{"formula": "SnCd2Se3", "sg": "No. 164", "xc": "DFT-PBEsol", "remark": "without LO-TO splitting", "maximum zone-center phonon frequency (no LO-TO splitting) [cm⁻¹]": 172}
{"formula": "Cs2Mg5Sn3", "sg": "I4/mmm", "xc": "PET-OMAD-S (machine-learned potential)", "E_f [eV per atom]": -0.25}